When a technetium-for-titanium substitution (Tc(Ti)) in antiferrodistortive strontium titanium trioxide (total magnetic moment 0 μB for q = +3 and 1 μB for q = +2) is calculated with r²SCAN (remark: depends on the cell's size; may include a distortion of the host itself; such barriers missed their lab check, and real ones can be far lower), the Marcus barrier for electron capture in charge state +3 is 0.17 eV, the classical hole capture barrier at charge +2 from the configuration coordinate diagram is 0.01 eV and the Marcus barrier for valence-band hole capture by the +2 charge state is 0.01 eV.

When the boron-magnesium pair (B(C)–Mg(Si)) in 4H-carborundum (Si_h–C_k site pair, total magnetization 1 μ_B (q = 0) and 0 μ_B (q = -1)) is calculated with HSE06 (remark: one charge is never the lowest (negative U); such barriers missed their lab check, and real ones can be far lower), the Marcus barrier for valence-band hole capture by the -1 charge state is 0.08 eV.

When a silicon-for-aluminum substitution (Si(Al)) in α-aluminum(III) oxide (total magnetic moment 1 μB for q = -2 and 0 μB for q = -3) is calculated with r²SCAN (remark: one vibration describes it poorly; one charge would lose its carrier to a band; from an extrapolated curve; such barriers missed their lab check, and real ones can be far lower), the Marcus barrier for electron capture in charge state -2 is 0.56 eV.

We ran HSE06 on the boron-manganese pair (B(Si)–Mn(i)) in Si (elemental silicon) (total magnetic moment 5 μB for q = +1 and 4 μB for q = 0) (remark: such barriers missed their lab check, and real ones can be far lower) and found that its Marcus barrier for electron capture in charge state +1 is 0.25 eV, its classical hole capture barrier at charge 0 from the configuration coordinate diagram is 1.28 eV and its Marcus barrier for valence-band hole capture by the 0 charge state is 1.52 eV.